Calculated properties

Compound & Case & Functional & Remark & Mean length of the Bi atom's bonds to the host (in the second atomic layer) [Å] & Mean length of the Bi atom's bonds to the host (in the third atomic layer (under a dimer row)) [Å] & Mean length of the Bi atom's bonds to the host (in the fourth atomic layer (under a dimer row)) [Å] \\
\hline
clean Si(001)-2×1, with its top layer of Sb & neutral Bi atom on Si's site, 2.36 nm² cell & r2SCAN+rVV10 & includes a rearrangement of the surface & 2.82 & 2.62 & 2.61 \\